| compound | symmetry | case | method | result |
|---|---|---|---|---|
| ScAlGaN3 | C2/c | - | PBE | shortest distance between two atoms 2.051 Å |
| CuAl2S4 | - | neutral vacancy on the Al sublattice (4-fold site) in a sheet, 28-atom cell, chemical potentials of the pure elements | PBEsol | defect formation energy 2.82 eV |
| KNa2AuO2 | Pnnm, orthorhombic | neutral vacancy on the K sublattice, calculated in a cell of 24 atoms | PW91 | largest spin moment on one atom 0.143 μB |
| In5GaTe5Se | - | atomically thin sheet | PBEsol | electron affinity 4.32 eV |